Simulation summary

* tetragonal SrHfO3 (I4/mcm), +1.5% uniaxial strain along [110], other dimensions held: DFT-LDA strain energy 2.955 meV atom⁻¹, uniaxial stress σ (positive in tension) 4.728 GPa
* Fe5Co3NiPd (#8), +1.5% uniaxial strain along [010], other dimensions held: EAM (force field) strain energy 2.400 meV atom⁻¹, uniaxial stress σ (positive in tension) 4.274 GPa
* MoNi5Al4 (#123), +1% biaxial strain in the (001) plane: PET-OMat-S (machine-learned potential) strain energy 0.842 meV atom⁻¹, mean in-plane stress (negative in compression) 1.105 GPa
* InAl3Sb3As (#156), +2% biaxial strain in the (11-20) plane, other dimensions held: r2SCAN meta-GGA strain energy 9.412 meV atom⁻¹, mean in-plane stress (negative in compression) 2.455 GPa
* Ca2Cu6P5 (#139), -2.4% biaxial strain in the (001) plane: CHGNet 0.3.0 (machine-learned potential) strain energy 4.906 meV atom⁻¹, mean in-plane stress (negative in compression) -1.998 GPa
* GeI3 (R-3), -1.5% biaxial strain in the (10-10) plane: PET-OMAD-S+D3(BJ) (machine-learned potential) strain energy 1.508 meV atom⁻¹, mean in-plane stress (negative in compression) -0.477 GPa
* delafossite CuAlO2 (#166), +2% uniaxial strain along [0001]: PET-MAD-S 1.6 (machine-learned potential) strain energy 6.488 meV atom⁻¹, uniaxial stress σ (positive in tension) 10.37 GPa
* Ba3Sr2CaPd3Ag3 (#5), -1% biaxial strain in the (100) plane: MACE-MPA-0 (machine-learned potential) strain energy 1.116 meV atom⁻¹, mean in-plane stress (negative in compression) -0.582 GPa